Formula & Space group & Theory & Shear modulus [GPa] & Modulus of elasticity in tension [GPa] & Poisson's ratio & Crystal density [g cm⁻³] & Bulk modulus [GPa] & Universal anisotropy index A^U \\
\hline
monoclinic HfCu$_3$Si$_2$ & No. 12 & r2SCAN & 61.6 & 163 & 0.32 & 8.52 & 153 & 1.0 \\
tetragonal La$_4$CoZn$_3$ & No. 123 & r2SCAN & 26.5 & 67.5 & 0.27 & 6.56 & 49.9 & 0.30 \\
alpha-NbO(PO$_4$) & - & r2SCAN & 59.4 & 134 & 0.13 & 4.00 & 59.6 & 0.94 \\
cubic LaScZnGa & No. 216 & r2SCAN & 37.8 & 95.0 & 0.26 & 5.81 & 65.1 & 0.87 \\
orthorhombic W$_2$CoIr$_5$ & No. 38 & r2SCAN & 184 & 470 & 0.27 & 20.4 & 347 & 0.09 \\
orthorhombic Mg$_3$CuSn & No. 51 & r2SCAN & 16.5 & 44.7 & 0.35 & 4.15 & 50.4 & 2.6 \\
cubic MgRh$_2$Si & No. 225 & r2SCAN & 91.5 & 238 & 0.30 & 8.14 & 201 & 0.04 \\
cubic Y$_2$NiRh & No. 225 & r2SCAN & 38.4 & 102 & 0.33 & 7.19 & 103 & 0.05 \\
triclinic La$_4$Cu$_6$MnS$_{10}$ & No. 2 & r2SCAN & 37.5 & 97.2 & 0.30 & 5.36 & 78.0 & 0.38 \\
trigonal Co$_2$PtTe$_6$ & No. 162 & r2SCAN+rVV10 & 25.7 & 67.0 & 0.30 & 8.53 & 48.6 & 1.6 \\
hexagonal TbAgSn & No. 186 & r2SCAN & 46.1 & 116 & 0.26 & 8.96 & 77.6 & 0.17 \\
Ca5Pd6Ge6 & Im-3m & r2SCAN & 45.1 & 114 & 0.26 & 6.26 & 79.8 & 0.05 \\